Calculated properties

With r2SCAN meta-GGA, we obtain for a neutral Ni vacancy (5-fold site) in Ni2HfGe2 [P4/nmm] (40-atom cell) a N(E) within ~0.4 eV of E_F of 0.478 states/eV per atom. Calculations on Ga incorporated on the Pt sublattice (next to 6 Te) in platinum telluride Pt2Te3 [R-3m] (25% Ga) with DFT (PBEsol) yield a N(E) within ~0.4 eV of E_F of 0.427 states/eV per atom. Calculations on neutral antisite Si on the Zr sublattice in Al2C5Si2Zr2 [R-3m] (33-atom cell) with TASK yield a N(E) within ~0.4 eV of E_F of 0.135 states/eV per atom. With SCAN, we obtain for Pd incorporated on the Rh sublattice in Sr-Rh-Ag compound Sr6Rh2Ag [P-31m] (25% Pd) a N(E) within ~0.4 eV of E_F of 0.544 states/eV per atom. With r2SCAN+rVV10, we obtain for W substituting for Sn in SnPtSe4 [P-3m1] (1 in 4) a N(E) within ~0.4 eV of E_F of 0.284 states/eV per atom. Calculations on Pb incorporated on the As sublattice in a sheet of AsSnTe3 (1 in 7) with SCAN+rVV10 (remark: doubtful: the cells may differ in a second way, such as a distortion that only some of them made, so their differences needn't come from the stated change) yield a N(E) within ~0.4 eV of E_F of 0.417 states/eV per atom. Calculations on the Mg-Sc-Al compound Mg5Sc6Al [Cmmm] with DFT-LDA yield a N(E) within ~0.4 eV of E_F of 1.025 states/eV per atom. With r2SCAN meta-GGA, we obtain for ScTiGe [P4/nmm] a N(E) within ~0.4 eV of E_F of 0.773 states/eV per atom. With DFT-LDA, we obtain for S incorporated on the Se sublattice (site 3 of 3) in BSc6Se5 [C2/m] (1 in 15) a N(E) within ~0.4 eV of E_F of 0.446 states/eV per atom. With DFT (PBEsol), we obtain for the calcium platinum boride CaPt3B [P-6m2] a N(E) within ~0.4 eV of E_F of 0.217 states/eV per atom. With AM05, we obtain for a neutral Cu monovacancy (next to 8 Au and 4 Cu) in Au-Cu-In compound Au4Cu3In [C2/m] (32-atom cell) a N(E) within ~0.4 eV of E_F of 0.316 states/eV per atom. Calculations on the lanthanum nickel boride LaNi4B [P6/mmm] with HSE12s yield a N(E) within ~0.4 eV of E_F of 0.340 states/eV per atom.